ordered AgInSe<sub>0.5</sub>S<sub>1.5</sub> (No. 5); DFT-r2SCAN; mean atomic volume: 25.4 Å3/atom
Al<sub>4</sub>NbTi<sub>3</sub> (No. 5); DFT-r2SCAN; E<sub>form</sub>: -0.36 eV per atom
RhPdCuAl (F-43m), at 3 GPa; DFT-PBEsol (remark: without LO-TO splitting); highest-frequency Γ mode without LO–TO splitting: 299 cm^-1
CoLa<sub>2</sub>NiO<sub>6</sub> (No. 148); r2SCAN+rVV10; net magnetization: 0.30 μ_B/atom
Cs4RbCuO2Te (P4/mmm), on the lattice of Cs4RbCuO2Se; DFT-HSE06; theoretical band-gap energy: 2.01 eV
LaPt3B (P4mm); DFT-HSE06; N(E) within ~0.2 eV of E<sub>F</sub>: 0.096 states/eV per atom
O<sub>6</sub>SbScSr<sub>2</sub> (No. 148); DFT-HSE06; theoretical smallest direct gap: 5.826 eV; hole effective mass m<sub>h</sub>* harmonically averaged over directions: 2.017 m_e; c<sub>11</sub>: 143.3 GPa; c<sub>12</sub>: 261.4 GPa; c<sub>13</sub>: 90.26 GPa; c<sub>33</sub>: 270.6 GPa
ordered Sn<sub>1.5</sub>Ge<sub>1.5</sub>Pb<sub>2</sub> (No. 160); N12; E<sub>form</sub>: 0.26 eV per atom
SnTe<sub>2</sub> (No. 166), in the ZrTe<sub>2</sub> lattice; SCAN+rVV10; N(E) within ~0.2 eV of E<sub>F</sub>: 0.483 states/eV per atom
Al<sub>3</sub>PTe<sub>2</sub> (No. 139); DFT-HSE06 (remark: doubtful: it relaxed to a cell whose proportions differ from the given one's by over 8%); N(E) within ~0.2 eV of E<sub>F</sub>: 0.182 states/eV per atom; polycrystalline shear modulus in the Voigt-Reuss-Hill approximation: 20.41 GPa; E<sub>Hill</sub>: 49.83 GPa; c<sub>11</sub>: 159.2 GPa; c<sub>12</sub>: 25.94 GPa; c<sub>13</sub>: 7.73 GPa
AlTaZn (No. 129); DFT-PBEsol; N(E) within ~0.2 eV of E<sub>F</sub>: 0.481 states/eV per atom; intraband plasma frequency ω<sub>p</sub> (isotropic average): 5.077 eV; basal-plane Drude plasma energy ħω_p: 5.633 eV; Drude plasma energy ħω_p along the c axis: 3.723 eV; orientation-averaged ρλ product: 12.03 10⁻¹⁶ Ω m²; ρ<sub>0λ</sub> within the basal plane: 9.788 10⁻¹⁶ Ω m²
Mo<sub>2</sub>NiRu (No. 123); PET-OMat-S (machine-learned potential); polycrystalline shear modulus in the Voigt-Reuss-Hill approximation: 110.3 GPa; E<sub>Hill</sub>: 289.7 GPa; c<sub>11</sub>: 326.9 GPa; c<sub>12</sub>: 241.1 GPa; c<sub>13</sub>: 203.6 GPa; c<sub>33</sub>: 376.9 GPa
Cd<sub>3</sub>SSe<sub>4</sub>Sn<sub>2</sub> (No. 44), in the Zn<sub>2</sub>Cd<sub>3</sub>SSe<sub>4</sub> lattice; DFT-r2SCAN (remark: without LO-TO splitting); highest-frequency Γ mode without LO–TO splitting: 295 cm^-1
BiOSbSr<sub>4</sub> (No. 107); DFT-r2SCAN; lattice parameter a: 4.987 angstrom; cell parameter along the c axis: 17.66 angstrom; theoretical density: 5.272 g/cm^3; average nearest-neighbor distance ⟨d<sub>NN</sub>⟩: 2.883 angstrom
Ga7AlS8 (P3m1); r2SCAN+D3(BJ); effective mass of electrons: 0.67 m_e
AgCuF<sub>6</sub> (No. 149), +1.2% shear deformation between [11-20] and [1-100]; DFT-HSE06; lowest zone-center optical phonon frequency (negative if imaginary): 143.7 cm^-1
CoAuCu (P3m1), +2% biaxial strain in the (11-20) plane; HISS; mean atomic volume: 14.9 Å3/atom
CN<sub>5</sub>Zr<sub>6</sub> (No. 155); PET-OMat-S (machine-learned potential); polycrystalline shear modulus in the Voigt-Reuss-Hill approximation: 88.48 GPa; E<sub>Hill</sub>: 232.4 GPa; c<sub>11</sub>: 355.1 GPa; c<sub>12</sub>: 131.8 GPa; c<sub>13</sub>: 97.25 GPa; c<sub>33</sub>: 516.7 GPa
O<sub>6</sub>Sr<sub>2</sub>TeZn (No. 12); r2SCAN+D4; average high-frequency dielectric constant: 3.918; zero-frequency electronic refractive index (directional average): 1.979
Al<sub>5</sub>As<sub>3</sub>N<sub>2</sub> (No. 160); GAM; E<sub>form</sub>: 0.30 eV per atom
Al<sub>6</sub>Si<sub>5</sub> (No. 167); DFT-HSE06; theoretical band-gap energy: 0.99 eV
ordered Mg<sub>0.5</sub>Cd<sub>0.5</sub>S (No. 160), under an applied pressure of 3 GPa; DFT (LDA); mean atomic volume: 22.2 Å3/atom
Ca<sub>2</sub>GeO<sub>6</sub>Ti (No. 225); DFT-HSE06; theoretical smallest direct gap: 4.542 eV; hole effective mass m<sub>h</sub>* harmonically averaged over directions: 1.040 m_e
ordered Pt<sub>3</sub>Si<sub>0.5</sub>Ge<sub>1.5</sub> (No. 12), +0.8% axial strain in the [100] direction; DFT-HSE06; mean atomic volume: 15.7 Å3/atom
In<sub>3</sub>N<sub>6</sub>Sc<sub>2</sub>Y (No. 12); DFT-r2SCAN; theoretical smallest direct gap: 2.612 eV
SZn (No. 160); DD-r2SCANH; theoretical band-gap energy: 3.90 eV [expt.: SZn (phase not stated): band gap 3.8 eV (direct)]
CMnN<sub>2</sub> (No. 187); DFT-r2SCAN; mean atomic volume: 11.4 Å3/atom
chalcopyrite-type P<sub>2</sub>SiZn, -1% axial strain in the [110] direction; vdW-DF2; mean atomic volume: 20.4 Å3/atom
LiNSr (No. 131); HSE03; theoretical smallest direct gap: 1.567 eV
LaH2Br (R-3m), at 1.5 GPa; rVV10 (remark: without LO-TO splitting); highest-frequency Γ mode without LO–TO splitting: 1110 cm^-1
Hf4IrAu (P4/mmm); PBEsol+SOC; N(E) within ~0.2 eV of E<sub>F</sub>: 0.511 states/eV per atom
AgPdSc (No. 63), +3% shear deformation between [010] and [100]; DFT-PBEsol (remark: without LO-TO splitting); highest-frequency Γ mode without LO–TO splitting: 249 cm^-1